DFT results

According to PBEsol ΔSCF on r2SCAN+rVV10 geometries, a surface Hf atom (bonded to 6 O, and to F of the adsorbate; 0.8 Å below the adsorbate-free surface's top heavy atom) beside the adsorbed product of the step MoF6 → MoF5* + F* on bare monoclinic HfO2(-111) (coverage 0.76 per nm²) (remark: its lab check passed, but had no case like this; the product may have lower forms; less sure for a transition metal in a compound) has a Hf 4f7/2 CLS relative to the substrate component of 0.15 eV.
At the HSE06 ΔSCF on r2SCAN+rVV10 geometries level, a Hf atom (in C7H10HfN; bonded to N and 6 C, and to 2 O of the surface) of the adsorbed product of the step O-Hf(C5H5)(NMe2)2* → O-Hf(C5H5)(NMeCH2)* + HNMe2 (earlier: HfCp(NMe2)3 binds at O-H and loses NMe2 as HNMe2) on α-cristobalite SiO2(101) with 4.9 single silanols per nm² (coverage 0.61 per nm²) (remark: not checked against measurements; the product may have lower forms; less sure for a transition metal in a compound) shows a Hf 4f7/2 core-electron binding energy shift (ΔCEBE) from Hf attached to 3 N and 5 C in gaseous (C5H5)Hf[N(CH3)2]3 of 0.58 eV.